{"compound": "amorphous HfO2 with 6.7 OH per nm²", "system": "surface Hf atom (bonded to 7 O, and to Cl of the adsorbate; 3.6 Å below the adsorbate-free surface's top heavy atom) beside intact adsorbed WCl6, coverage 0.84 per nm²", "method": "r2SCAN+rVV10", "remark": "one small patch, and a learned potential made the glass; at best metastable, as a reacted form is lower; a bond of the surface opens", "shortest Hf–O bond length [Å]": 2.05, "longest Hf–O bond length [Å]": 2.41, "Hf–Cl(ads) bond length [Å]": 2.98}